DFT results

Calculations on an O atom (bonded to 2 In and 1 Zn; 3.75 Å from the defect) at interstitial H (charge -1; as H on metal; nearest metals Zn at 1.8 Å, Zn at 2.0 Å, Ga at 2.0 Å, Ga at 2.8 Å and Zn at 3.1 Å) in amorphous InGaZnO4 (cooled at 3 K/ps) with r²SCAN (remark: not checked against measurements; a learned potential made the glass; usually not the lowest form at this charge; without the cell's charged background, about 0.2 eV higher per unit of positive charge; with the core hole its sign may differ) yield an initial-state O 1s binding energy relative to the average for oxygen in the defect-free film of -0.71 eV and an O 1s binding energy shift in the initial-state approximation, relative to the same atom without the defect of -0.14 eV.
With r²SCAN, we obtain for an O atom (bonded to 2 Ga and 1 Zn; 2.96 Å from the defect) at an O vacancy holding one H (charge -1; as H on metal; the missing O was bonded to 3 Ga; nearest metals Ga at 1.9 Å, Ga at 1.9 Å, Ga at 2.3 Å, Zn at 3.2 Å and Ga at 3.3 Å) in amorphous Ga-Zn oxide (Ga:Zn = 2:1) (remark: not checked against measurements; a learned potential made the glass; metals trap two of the electrons, and in HSE06 such forms are almost never as stable as charge +1; without the cell's charged background, about 0.2 eV higher per unit of positive charge; with the core hole its sign may differ) an initial-state O 1s binding energy relative to the average for oxygen in the defect-free film of 0.21 eV and an O 1s binding energy shift in the initial-state approximation, relative to the same atom without the defect of 0.21 eV.
Calculations on an O atom (bonded to 1 In and 3 Zn; 3.25 Å from the defect) at interstitial H (charge -1; as a hydroxyl; nearest metals Ga at 2.3 Å, In at 2.7 Å, In at 2.7 Å, Zn at 3.1 Å and In at 3.2 Å) in amorphous InGaZnO_x (In/Ga/Zn molar ratio 3/1/2) with r²SCAN (remark: not checked against measurements; a learned potential made the glass; metals trap two of the electrons, and in HSE06 such forms are almost never as stable as charge +1; includes a lasting rearrangement of the glass; without the cell's charged background, about 0.2 eV higher per unit of positive charge; with the core hole its sign may differ) yield an initial-state O 1s binding energy relative to the average for oxygen in the defect-free film of 0.03 eV and an O 1s binding energy shift in the initial-state approximation, relative to the same atom without the defect of -0.33 eV.
With r²SCAN, we obtain for an O atom (bonded to 2 In and 1 Zn; to 2 In and 2 Zn without the defect; 2.68 Å from the defect) at an O vacancy (charge 0; the missing O was bonded to 1 In and 3 Zn; nearest metals In at 1.7 Å, Zn at 1.7 Å, Zn at 1.7 Å, Zn at 2.6 Å and Zn at 3.3 Å) in amorphous In-Zn oxide (In:Zn = 1:1) (remark: not checked against measurements; a learned potential made the glass; with the core hole its sign may differ) an initial-state O 1s binding energy relative to the average for oxygen in the defect-free film of -0.40 eV and an O 1s binding energy shift in the initial-state approximation, relative to the same atom without the defect of -0.40 eV.
With r²SCAN, we obtain for an O atom (bonded to 2 In and 2 Zn; 3.86 Å from the defect) at interstitial H (charge -1; as H on metal; nearest metals Zn at 1.7 Å, In at 1.9 Å, Zn at 3.2 Å, Ga at 3.3 Å and Ga at 3.3 Å) in amorphous InGaZnO_x (In/Ga/Zn molar ratio 1/1/2) (remark: not checked against measurements; a learned potential made the glass; usually not the lowest form at this charge; without the cell's charged background, about 0.2 eV higher per unit of positive charge; with the core hole its sign may differ) an initial-state O 1s binding energy relative to the average for oxygen in the defect-free film of -0.10 eV and an O 1s binding energy shift in the initial-state approximation, relative to the same atom without the defect of -0.01 eV.
Calculations on an O atom (bonded to 2 In and 2 Ga; 3.42 Å from the defect) at interstitial H (charge -1; as a hydroxyl; nearest metals In at 2.8 Å, In at 2.8 Å, In at 2.9 Å, In at 3.0 Å and In at 3.1 Å) in amorphous In-Ga-Zn oxide (In:Ga:Zn = 2:1:1) with r²SCAN (remark: not checked against measurements; a learned potential made the glass; it may ionize in a larger cell; metals trap two of the electrons, and in HSE06 such forms are almost never as stable as charge +1; includes a lasting rearrangement of the glass; without the cell's charged background, about 0.2 eV higher per unit of positive charge; with the core hole its sign may differ) yield an initial-state O 1s binding energy relative to the average for oxygen in the defect-free film of 0.65 eV and an O 1s binding energy shift in the initial-state approximation, relative to the same atom without the defect of -0.10 eV.
With r²SCAN, we obtain for an O atom (bonded to 1 In and 3 Zn; 2.63 Å from the defect) at an O vacancy (charge 0; the missing O was bonded to 1 In and 3 Zn; nearest metals In at 1.3 Å, Zn at 1.7 Å, Zn at 2.4 Å, Zn at 2.6 Å and Zn at 3.5 Å) in amorphous ternary oxide containing indium and zinc in a mole ratio of 1 to 2 (remark: not checked against measurements; a learned potential made the glass; with the core hole its sign may differ) an initial-state O 1s binding energy relative to the average for oxygen in the defect-free film of 0.36 eV and an O 1s binding energy shift in the initial-state approximation, relative to the same atom without the defect of 0.29 eV.
With r²SCAN, we obtain for an O atom (bonded to 3 In; 3.77 Å from the defect) at interstitial H (charge +1; as a hydroxyl; nearest metals Zn at 2.2 Å, In at 2.5 Å, In at 2.6 Å, In at 2.7 Å and In at 2.9 Å) in amorphous InGaZnO_x (In/Ga/Zn molar ratio 10/1/1) (remark: not checked against measurements; a learned potential made the glass; without the cell's charged background, about 0.2 eV higher per unit of positive charge; with the core hole its sign may differ) an initial-state O 1s binding energy relative to the average for oxygen in the defect-free film of -0.32 eV and an O 1s binding energy shift in the initial-state approximation, relative to the same atom without the defect of 0.11 eV.
Calculations on an O atom (bonded to 3 Ga; 2.79 Å from the defect) at an O vacancy (charge +2; the missing O was bonded to 1 In and 2 Ga; nearest metals In at 2.2 Å, Ga at 2.2 Å, Ga at 2.3 Å, In at 3.4 Å and Zn at 3.4 Å) in amorphous InGaZnO_x (In/Ga/Zn molar ratio 2/3/1) with r²SCAN (remark: not checked against measurements; a learned potential made the glass; without the cell's charged background, about 0.2 eV higher per unit of positive charge; with the core hole its sign may differ) yield an initial-state O 1s binding energy relative to the average for oxygen in the defect-free film of 0.32 eV and an O 1s binding energy shift in the initial-state approximation, relative to the same atom without the defect of 0.47 eV.
Calculations on an O atom (bonded to 1 In and 2 Ga; 1.79 Å from the defect) at an O vacancy (charge +2; the missing O was bonded to 1 In and 2 Ga; nearest metals In at 1.8 Å, Ga at 1.9 Å, Ga at 2.2 Å, Ga at 3.5 Å and Zn at 3.7 Å) in amorphous InGaZnO_x (In/Ga/Zn molar ratio 1/2/1) with r²SCAN (remark: not checked against measurements; a learned potential made the glass; includes a lasting rearrangement of the glass; without the cell's charged background, about 0.2 eV higher per unit of positive charge; with the core hole its sign may differ) yield an initial-state O 1s binding energy relative to the average for oxygen in the defect-free film of 0.11 eV and an O 1s binding energy shift in the initial-state approximation, relative to the same atom without the defect of 0.11 eV.
With r²SCAN, we obtain for an O atom (bonded to 3 In and 1 Zn; 2.64 Å from the defect) at interstitial H (charge -1; as H on metal; nearest metals In at 1.9 Å, Zn at 1.9 Å, Zn at 2.4 Å, In at 2.5 Å and Ga at 3.2 Å) in amorphous InGaZnO_x (In/Ga/Zn molar ratio 5/1/6) (remark: not checked against measurements; a learned potential made the glass; usually not the lowest form at this charge; without the cell's charged background, about 0.2 eV higher per unit of positive charge; with the core hole its sign may differ) an initial-state O 1s binding energy relative to the average for oxygen in the defect-free film of 0.16 eV and an O 1s binding energy shift in the initial-state approximation, relative to the same atom without the defect of 0.01 eV.
Calculations on an O atom (bonded to 1 In, 1 Ga and 2 Zn; 3.59 Å from the defect) at an O vacancy holding two H (charge 0; as two H on metals; the missing O was bonded to 1 In, 1 Ga and 2 Zn; nearest metals Ga at 1.8 Å, Zn at 1.8 Å, Zn at 2.5 Å, In at 2.9 Å and Zn at 3.5 Å) in amorphous InGaZnO_x (In/Ga/Zn molar ratio 1/3/6) with r²SCAN (remark: not checked against measurements; a learned potential made the glass; includes a lasting rearrangement of the glass; with the core hole its sign may differ) yield an initial-state O 1s binding energy relative to the average for oxygen in the defect-free film of 0.09 eV and an O 1s binding energy shift in the initial-state approximation, relative to the same atom without the defect of -0.13 eV.